Calculated properties

amorphous InGaZnO4 of low density (5.53 g/cm³), O atom (bonded to 2 In and 1 Ga; 3.93 Å from the defect) at interstitial H (charge -1; as H on metal; nearest metals Ga at 1.6 Å, Zn at 2.0 Å, Ga at 2.6 Å, Zn at 3.1 Å and In at 3.2 Å) by r²SCAN (remark: such values missed their lab check; a learned potential made the glass; usually not the lowest form at this charge) => NQCC C_Q for ¹⁷O 4.90 MHz, EFG asymmetry parameter η 0.20
amorphous In-Ga-Zn oxide (In:Ga:Zn = 4:2:3), O atom (bonded to 2 In and 1 Ga; 2.62 Å from the defect) at an O vacancy holding two H (charge +2; as one H on metal and a hydroxyl; the missing O was bonded to 1 In, 1 Ga and 2 Zn; nearest metals Ga at 1.8 Å, Zn at 2.1 Å, In at 2.5 Å, Zn at 2.9 Å and Zn at 3.5 Å) by r²SCAN (remark: such values missed their lab check; a learned potential made the glass) => NQCC C_Q for ¹⁷O -4.22 MHz, EFG asymmetry parameter η 0.84